DFT results

formula; symmetry; functional; density of states within about 0.2 eV of the Fermi level [states/eV per atom]; mean Fermi velocity [10⁵ m/s]
RuMo₃; P4/mmm; LDA+SOC; 1.181; 3.404
AuSn2Sb; R-3m; LDA; 0.436; 9.735